DFT results

LAK run on Sc2IrCu (space group Fm-3m, #225) finished: density of states within about 0.2 eV of the Fermi level = 0.545 states/eV per atom, mean Fermi velocity = 5.059 10⁵ m/s
PBEsol run on CoAl4As4Se (space group R3m, #160) finished: density of states within about 0.2 eV of the Fermi level = 0.283 states/eV per atom, spin polarisation near the Fermi level = 12.97 %, largest spin moment on one atom = 1.389 μB
WC run on TaW2S4 (space group C2/m, #12) finished: density of states within about 0.2 eV of the Fermi level = 0.403 states/eV per atom
r²SCAN-L run on antiperovskite Lu3AlC finished: density of states within about 0.2 eV of the Fermi level = 0.136 states/eV per atom
PBEsol run on CoMoN2 (space group P6_3/mmc, #194) finished: density of states within about 0.2 eV of the Fermi level = 0.712 states/eV per atom, spin polarisation near the Fermi level = -72.25 %, shear modulus (Hill average) = 114.8 GPa, Young's modulus (Hill average) = 304.2 GPa, elastic constant C11 = 526.6 GPa, elastic constant C12 = 214.1 GPa
PBEsol run on MgTiRuIr (space group F-43m, #216) finished: density of states within about 0.2 eV of the Fermi level = 0.703 states/eV per atom, mean Fermi velocity = 4.417 10⁵ m/s, shear modulus (Hill average) = 90.41 GPa, Young's modulus (Hill average) = 235.7 GPa, elastic constant C11 = 312.6 GPa, elastic constant C12 = 143.2 GPa
LDA run on Sc2NiBi (space group Amm2, #38) finished: density of states within about 0.2 eV of the Fermi level = 0.642 states/eV per atom, mean Fermi velocity = 2.741 10⁵ m/s
optB88-vdW run on AgPtCuAl (space group Pmmm, #47) finished: density of states within about 0.2 eV of the Fermi level = 0.365 states/eV per atom, mean Fermi velocity = 7.368 10⁵ m/s
HSE06 run on TiMoRu3Co3 (space group P-4m2, #115) finished: density of states within about 0.2 eV of the Fermi level = 0.568 states/eV per atom
PBEsol run on Sc2Zn4AlGa3 (space group C222), on the lattice of Y2Zn4AlGa3 finished: density of states within about 0.2 eV of the Fermi level = 0.270 states/eV per atom
HISS run on ordered NbGa0.5Al1.5 (space group R-3m, #166) finished: density of states within about 0.2 eV of the Fermi level = 0.451 states/eV per atom
rMS-RPBEl run on Mg2Si3 (space group Pnnm, #58) (remark: doubtful) finished: density of states within about 0.2 eV of the Fermi level = 0.459 states/eV per atom
PBEsol run on Cu2ZnSnSeTe3 (space group Cm, #8), +3% biaxial strain in (001), no Poisson relaxation finished: density of states within about 0.2 eV of the Fermi level = 0.117 states/eV per atom, energy relative to the unstrained cell = 16.80 meV/atom, mean in-plane stress, positive in tension = 3.139 GPa
r²SCAN+SOC run on BaCrF6 (space group R-3m, #166), -1% isotropic strain within the (0001) plane (remark: doubtful: the run may have ended in a false, metastable or unconverged electronic or spin state) finished: density of states within about 0.2 eV of the Fermi level = 0.625 states/eV per atom
LDA (VWN) run on BaPdNiAl (space group R3m) finished: density of states within about 0.2 eV of the Fermi level = 0.540 states/eV per atom, mean Fermi velocity = 4.359 10⁵ m/s
r2SCAN run on Nb (columbium) (space group Fddd, #70), +1.5% isotropic strain within the (010) plane finished: density of states within about 0.2 eV of the Fermi level = 1.083 states/eV per atom, mean Fermi velocity = 5.567 10⁵ m/s, mean in-plane stress, positive in tension = 2.767 GPa
optB88-vdW run on B19 MoRh (space group Pmma), +3% shear strain between [100] and [001] finished: density of states within about 0.2 eV of the Fermi level = 0.803 states/eV per atom, mean Fermi velocity = 4.828 10⁵ m/s, energy relative to the unstrained cell = 4.483 meV/atom, shear stress = 3.372 GPa
LDA run on Hf2Zr2O (space group P-3m1, #164) finished: density of states within about 0.2 eV of the Fermi level = 0.838 states/eV per atom
v2-sregTM run on AuInTe4 (space group C2/m, #12), -3% isotropic strain within the (001) plane finished: density of states within about 0.2 eV of the Fermi level = 0.436 states/eV per atom
LDA run on PtRu3 (space group Pm-3m, #221) finished: density of states within about 0.2 eV of the Fermi level = 1.019 states/eV per atom, mean Fermi velocity = 6.031 10⁵ m/s
LDA run on Ti7Ge (space group Pm-3, #200) finished: density of states within about 0.2 eV of the Fermi level = 1.689 states/eV per atom
r²SCAN+D4 run on In4BiSb3 (space group I4mm, #107), at a pressure of 0.5 GPa finished: density of states within about 0.2 eV of the Fermi level = 0.302 states/eV per atom
GFN1-xTB (tight binding) run on SnGe7C2 (space group I-4m2), -1% biaxial strain in the (100) plane finished: density of states within about 0.2 eV of the Fermi level = 0.186 states/eV per atom, energy relative to the unstrained cell = -0.135 meV/atom, mean in-plane stress, positive in tension = -0.408 GPa
WC run on ScCuSn (space group P6_3mc, #186) finished: density of states within about 0.2 eV of the Fermi level = 0.201 states/eV per atom
r2SCAN run on IrCu (space group I4_1/amd, #141), in the IrRh lattice finished: density of states within about 0.2 eV of the Fermi level = 0.970 states/eV per atom, mean Fermi velocity = 2.842 10⁵ m/s, Drude plasma energy (mean over directions) = 4.395 eV, Drude plasma energy (in the basal plane) = 4.643 eV, Drude plasma energy (along c) = 3.852 eV, resistivity times mean free path, ρλ (mean over directions) = 9.787 10⁻¹⁶ Ω m²
PBEsol run on GaInSe2 (space group R3m) finished: density of states within about 0.2 eV of the Fermi level = 0.189 states/eV per atom, mean Fermi velocity = 4.476 10⁵ m/s
r²SCAN+SOC run on Ti4Pt (space group R-3m, #166) finished: density of states within about 0.2 eV of the Fermi level = 1.248 states/eV per atom
PBEsol run on MoCr7 (space group I4/mmm), -2% biaxial strain in the (001) plane finished: density of states within about 0.2 eV of the Fermi level = 0.721 states/eV per atom, energy relative to the unstrained cell = 17.36 meV/atom, mean in-plane stress, positive in tension = -11.97 GPa
PBEsol run on TaAgCo4 (space group F-43m, #216), in the TaRhCo4 lattice finished: density of states within about 0.2 eV of the Fermi level = 1.366 states/eV per atom, spin polarisation near the Fermi level = -54.89 %, largest spin moment on one atom = 0.798 μB
r2SCAN run on Fe3MgSn2 (space group P6/mmm) finished: density of states within about 0.2 eV of the Fermi level = 0.624 states/eV per atom, spin polarisation near the Fermi level = -58.26 %, largest spin moment on one atom = 2.507 μB
mTASK run on ordered HgSe0.8Te0.2 (space group R-3m, #166) (remark: doubtful) finished: density of states within about 0.2 eV of the Fermi level = 0.372 states/eV per atom
r²SCAN+rVV10 run on CaNi2AgZn2 (space group P-3m1, #164), in the CaAu2AgZn2 lattice finished: density of states within about 0.2 eV of the Fermi level = 0.552 states/eV per atom